Calculated properties

Task: estimate the DFT (r2SCAN) result for monoclinic CoCl₂ (cobalt(II) chloride) in C2/m, monoclinic (remark: not the ground state).
Answer: largest spin moment on one atom 2.610 μB
As measured, CoCl2 (rhombohedral, R-3m) has an ordered moment of 3.1 μB (for Co, neutron diffraction).

Q: What does DFT (LDA) give for hexagonal MgCo₆Si₆ in P6/mmm, hexagonal (in the MgCo₆Ge₆ lattice)?
A: The density of states within about 0.4 eV of the Fermi level is 0.630 states/eV per atom.

Q: What does DFT (r2SCAN) give for B2 HfCo in Pm3̄m, cubic?
A: The magnetic moment is 0.49 μB per atom.

Q: What does PBEsol+D3(BJ) give for Hg2SSe in P3m1 (-3.6% biaxial strain in the (0001) plane)?
A: The energy relative to the unstrained cell is 14.70 meV/atom and the mean in-plane stress, positive in tension is -2.372 GPa.

Q: What does DFT (LDA) give for monoclinic CoNi₂B₃ in C2/m, monoclinic (remark: doubtful: it includes the strain energy of another functional's geometry)?
A: The formation energy is -0.35 eV per atom.

Q: What does DFT (r2SCAN) give for trigonal Mg₄GeSiO₈ in P3m1, trigonal (uniaxial [0001] strain of +1.6%)?
A: The volume is 10.7 Å³ per atom.

Q: What does DFT (PBEsol) give for cubic GaAlSb₂ in F4̄3m, cubic?
A: The density is 4.878 g/cm³, the mean distance to the nearest neighbour is 2.655 Å and the lattice constant a is 12.28 Å.

Task: estimate the DFT (PBE) result for cubic Cs₂MoNaF₆ in Fm3̄m, cubic ((111) biaxial strain, ε = +1.2%).
Answer: magnetic moment 0.30 μB per atom

Task: estimate the DFT (PBEsol) result for tetragonal W₃MoSe₁₂ in P4mm, tetragonal.
Answer: volume 32.4 Å³ per atom

Q: What does PET-OMat-S (machine-learned potential) give for tetragonal Al₂PAs in P4̄m2, tetragonal?
A: The shear modulus (Hill average) is 42.58 GPa, the Young's modulus (Hill average) is 107.1 GPa, the elastic constant C11 is 139.3 GPa, the elastic constant C12 is 28.21 GPa, the elastic constant C13 is 54.17 GPa and the elastic constant C33 is 112.7 GPa.

Task: estimate the DFT (r2SCAN) result for Pt2Pd2GeSi3 in Pm (at 15 GPa).
Answer: lattice constant a 5.487 Å, lattice constant b 3.485 Å, lattice constant c 5.947 Å, density 11.10 g/cm³, mean distance to the nearest neighbour 2.407 Å and shortest distance from Pt to its first shell of neighbours 2.397 Å

Task: estimate the DFT (PBEsol) result for rhombohedral CdHgZr₂S₆ in R32, rhombohedral ((0001) biaxial strain, ε = -1.6%) (remark: doubtful).
Answer: hole mass (harmonic mean over directions) 0.583 m_e

Q: What does HSEsol give for a two-dimensional (2D) nanosheet of WMo₃O₁₂ (+1% in-plane uniaxial strain perpendicular to the shortest lattice vector)?
A: The computed smallest direct gap is 1.906 eV.

Task: estimate the DFT (PBEsol) result for ilmenite zinc metastannate ((0001) biaxial strain, ε = +3%).
Answer: lowest optical phonon at the zone centre (negative if imaginary) 103.5 cm⁻¹

Q: What does PET-OMat-S+D3(BJ) (machine-learned potential) give for low quartz (silicon dioxide) ((0001) biaxial strain, ε = +1%)?
A: The energy relative to the unstrained cell is 0.722 meV/atom and the mean in-plane stress, positive in tension is 0.911 GPa.

Q: What does DFT (LDA) give for hexagonal InBN₂ in P6̄m2, hexagonal (remark: without LO-TO splitting)?
A: The highest zone-center phonon is 940 cm⁻¹.

Task: estimate the LAK result for orthorhombic Li₄SnSiAs₄ in Amm2, orthorhombic.
Answer: density of states within about 0.2 eV of the Fermi level 0.227 states/eV per atom

Task: estimate the PET-MAD-S 1.6 (machine-learned potential) result for hexagonal NaBa₆Sc in P6̄m2, hexagonal.
Answer: volume 52.0 Å³ per atom

Task: estimate the DFT (PBE) result for trigonal CdGeN₂ (cadmium germanium nitride) in P3m1, trigonal.
Answer: lattice constant a 3.327 Å, lattice constant c 5.825 Å, density 6.337 g/cm³ and mean distance to the nearest neighbour 1.950 Å

Q: What does HSE06@PBE give for orthorhombic antimony triselenide in Pnma, orthorhombic ((100) biaxial strain, ε = -0.75%)?
A: The computed smallest direct gap is 1.364 eV.
When unstrained Sb2Se3 (orthorhombic, Pnma) is measured, the smallest direct gap is 1.17 eV (298 K).

Task: estimate the PET-OMAD-S (machine-learned potential) result for cubic Ti₂C (dititanium carbide) in Fd3̄m, cubic.
Answer: formation energy -0.72 eV per atom

Task: estimate the PBE+rVV10L result for trigonal SnPtSe₄ in P3m1, trigonal (in the SnPtS₄ lattice).
Answer: computed band gap 0.00 eV

Q: What does PBE+D3(BJ) give for BiNbBr8 in C2/m (-0.75% biaxial strain in the (001) plane)?
A: The energy relative to the unstrained cell is 0.451 meV/atom and the mean in-plane stress, positive in tension is -0.253 GPa.

Task: estimate the DFT (PBEsol) result for tetragonal Y₂AgGa in P4/mmm, tetragonal (under 6 GPa).
Answer: lattice constant a 3.402 Å, lattice constant c 7.234 Å, density 7.049 g/cm³ and mean distance to the nearest neighbour 3.000 Å

Task: estimate the DFT (PBE) result for tetragonal BaSrIrO₄ in I4mm, tetragonal.
Answer: density of states within about 0.2 eV of the Fermi level 0.530 states/eV per atom

Q: What does PET-OMat-S (machine-learned potential) give for trigonal NaBiTe₂ in P3m1, trigonal (remark: without LO-TO splitting)?
A: The highest zone-center phonon is 165 cm⁻¹.

Q: What does DFT (LDA) give for monoclinic WTi₃O₈ in Cm, monoclinic ((001) plane strained biaxially by -2.4%, remaining dimensions unchanged)?
A: The mean distance to the nearest neighbour is 1.894 Å, the shortest distance from O to its first shell of neighbours is 1.881 Å and the longest distance from O to its first shell of neighbours is 2.090 Å.

Task: estimate the DFT (r2SCAN) result for InAl2N3 in Cmc21 (+0.75% uniaxial strain along [001]) (remark: doubtful).
Answer: hole mass (harmonic mean over directions) 0.758 m_e

Task: estimate the TPSS result for SnSi3 in P3m1 (on the lattice of GeSi3).
Answer: density of states within about 0.2 eV of the Fermi level 0.094 states/eV per atom

Task: estimate the PBE+U result for Ca3NiIrO6 in R-3c.
Answer: volume 12.3 Å³ per atom

Q: What does DFT (LDA) give for TaSn2S6 in P-3m1?
A: The density of states within about 0.2 eV of the Fermi level is 0.228 states/eV per atom.

Task: estimate the DFT (PBEsol) result for rhombohedral La₂AlRuO₆ in R3̄, rhombohedral.
Answer: magnetic moment 0.09 μB per atom